Simulation summary

Y3Ir in Cmcm, no. 63 by MACE-MPA-0 (machine-learned potential) (remark: without LO-TO splitting) → highest optical phonon frequency at Γ 164 1/cm
CoNiCu in I4mm by MACE-MPA-0 (machine-learned potential) (remark: without LO-TO splitting) → highest optical phonon frequency at Γ 233 1/cm
AgCu2ZrSe4 in I-42m, no. 121 by SevenNet-l3i5 (machine-learned potential) (remark: without LO-TO splitting) → highest optical phonon frequency at Γ 223 1/cm
Fe2B3 in Cmcm by MACE-MPA-0 (machine-learned potential) (remark: without LO-TO splitting) → highest optical phonon frequency at Γ 922 1/cm
CaAg4P2 in R-3m, no. 166 by PET-MAD-S 1.6 (machine-learned potential) (remark: without LO-TO splitting) → highest optical phonon frequency at Γ 245 1/cm
Ca2BiSbO6 in C2/m by SevenNet-l3i5 (machine-learned potential) (remark: without LO-TO splitting) → highest optical phonon frequency at Γ 650 1/cm
TaVO4 in Pmc2_1, no. 26 by r²SCAN (remark: without LO-TO splitting) → highest optical phonon frequency at Γ 789 1/cm
YCrCo6 in P4/mmm, no. 123 by LDA (remark: doubtful; without LO-TO splitting) → highest optical phonon frequency at Γ 311 1/cm
HfSeHBr in R3m by rev-vdW-DF2 (remark: without LO-TO splitting) → highest optical phonon frequency at Γ 1230 1/cm
InAl2N2P in P3m1, no. 156 by PET-OMAD-S (machine-learned potential) (remark: without LO-TO splitting) → highest optical phonon frequency at Γ 698 1/cm
UIr3B2 in P6/mmm, +1.5% uniaxial strain along [0001] by HSE (remark: doubtful; without LO-TO splitting) → highest optical phonon frequency at Γ 609 1/cm
Mg5Lu in P4/mmm, no. 123 by GGA-PBEsol (remark: without LO-TO splitting) → highest optical phonon frequency at Γ 250 1/cm
LaMn3O4 in Pm-3n, no. 223 by HSE (remark: without LO-TO splitting) → highest optical phonon frequency at Γ 455 1/cm
MgLu3Rh3Zn2 in Amm2, no. 38 by PET-MAD-S 1.6 (machine-learned potential) (remark: without LO-TO splitting) → highest optical phonon frequency at Γ 289 1/cm
Nb2WCo4Pt in Pmmm, no. 47 by PET-OMat-S (machine-learned potential) (remark: without LO-TO splitting) → highest optical phonon frequency at Γ 228 1/cm
PtCoSn in C2/m, no. 12 by GGA-PBEsol (remark: without LO-TO splitting) → highest optical phonon frequency at Γ 222 1/cm